First-principles data

MACE-MPA-0 (machine-learned potential) gives Sc$_4$SnO$_2$Se (P$\bar{6}$m2, no. 187) a heat of formation of -2.01 eV atom⁻¹.

GGA-PBEsol gives ReCrB$_2$ (Amm2, no. 38) a mean atomic volume of 9.0 Å³ per atom.

GGA-PBEsol gives MnCo$_2$Zn$_4$ (R$\bar{3}$m, no. 166) (on the lattice of MnCo2Al4) a net magnetic moment μ of 0.61 μB per atom.

HSE predicts that ordered Mg$_{0.2}$Zn$_{0.8}$S$_{0.2}$Se$_{0.8}$ (I$\bar{4}$m2, no. 119) (+2% uniaxial strain along [001], other dimensions held) has a calculated lowest direct band-gap energy E$_{dir}$ of 2.571 eV, an E$_{strain}$ of 2.428 meV/atom and an applied uniaxial stress (σ > 0 for tension) of 1.671 GPa.

DFT-LDA gives Ta$_2$Nb$_2$Ru (I4/mmm, no. 139) a N(E) within ~0.2 eV of E$_F$ of 0.625 states/eV per atom.

HSEsol+SOC gives TaSi (Pnma, no. 62) (-0.5% uniaxial strain along [001]) a calculated bandgap energy of 0.00 eV.

HSE gives LaMn$_2$Si$_2$ (I4/mmm, no. 139) (remark: doubtful; without LO-TO splitting) an ω$_{max}$(Γ) of 354 cm-1.

HSE predicts that Fe3In (Pm-3m) has a heat of formation of 0.11 eV atom⁻¹.

rVV10 gives BaSeSO$_6$ (R3, no. 146) (remark: doubtful) a m$_h$* (harmonic average over directions) of 2.064 m₀.

GGA-PBEsol gives Cu5S2SeTe2 (R3m) a mean atomic volume of 20.0 Å³ per atom.

GGA-PBEsol predicts that CsYSe$_2$ (P$\bar{3}$m1, no. 164) has an elastic Debye temperature θ$_D$ of 214.5 K.

HSE predicts that CoPdB$_2$ (Amm2, no. 38) has a N(E) within ~0.2 eV of E$_F$ of 0.336 states/eV per atom, a mean Fermi velocity ⟨v$_F$⟩ of 5.160 10⁵ m/s, a modulus of rigidity (Hill average) of 95.30 GPa, a Young's modulus (Voigt–Reuss–Hill average) of 254.4 GPa, a Poisson's ratio (Hill) of 0.335 and a longitudinal wave speed c$_L$ in a polycrystal of 6.635 km/s.

AK13 gives NaAsTe$_2$ (R3m, no. 160) a m$_h$* (harmonic average over directions) of 0.669 m₀.

MGGAC predicts that BaPtCu (P-6m2) (on the lattice of BaPtZn) has a calculated bandgap energy of 0.00 eV.

r²SCAN predicts that Sr$_2$CdIn$_3$ (Cm, no. 8) has a heat of formation of -0.57 eV atom⁻¹.

r²SCAN predicts that LiInSSe (I2$_1$2$_1$2$_1$, no. 24) has an electron effective mass m* of 0.28 m₀.

GGA-PBEsol gives V$_6$WGe (Pm$\bar{3}$, no. 200) a room-temperature resistivity of 92.5 uOhm cm.

When GaAs (F-43m) is measured, the band gap is 1.42 eV (cubic, direct). HSE predicts that zinc-blende GaAs (F$\bar{4}$3m, no. 216) has a calculated lowest direct band-gap energy E$_{dir}$ of 1.275 eV.

PBE0 gives LaAuOS (Cmme) a calculated lowest direct band-gap energy E$_{dir}$ of 2.401 eV.

MACE-MPA-0 (machine-learned potential) predicts that ordered Eu$_5$Mg$_{0.5}$Cd$_{0.5}$ (I4/mmm, no. 139) has an elastic tensor component C$_{44}$ of 19.04 GPa, a Poisson's ratio (Hill) of 0.182, a longitudinal wave speed c$_L$ in a polycrystal of 2.310 km/s, a transverse wave speed c$_T$ in a polycrystalline solid of 1.440 km/s and an elastic Debye temperature θ$_D$ of 138.8 K.

PET-MAD-S 1.6 (machine-learned potential) predicts that ScTa$_5$ (Cmmm, no. 65) has a modulus of rigidity (Hill average) of 31.23 GPa, a Young's modulus (Voigt–Reuss–Hill average) of 86.84 GPa, a Poisson's ratio (Hill) of 0.390, a longitudinal wave speed c$_L$ in a polycrystal of 3.511 km/s, a transverse wave speed c$_T$ in a polycrystalline solid of 1.490 km/s and an elastic Debye temperature θ$_D$ of 189.0 K.

r²SCAN predicts that FePdCu$_2$ (P4mm, no. 99) has a net magnetic moment μ of 0.83 μB per atom.

HSE gives ordered Si$_{0.5}$Ge$_{0.5}$O$_2$ (P1, no. 1) (at 2 GPa) a longest Ge–neighbour distance in the first coordination sphere of 1.739 Å and a volume change of -6.772 %.

GGA-PBEsol gives V$_3$Au$_2$ (I4/mmm, no. 139) a N(E) within ~0.2 eV of E$_F$ of 0.770 states/eV per atom, a modulus of rigidity (Hill average) of 54.28 GPa, a Young's modulus (Voigt–Reuss–Hill average) of 148.9 GPa, an elastic tensor component C$_{11}$ of 261.1 GPa, an elastic tensor component C$_{12}$ of 151.2 GPa and an elastic tensor component C$_{13}$ of 173.7 GPa.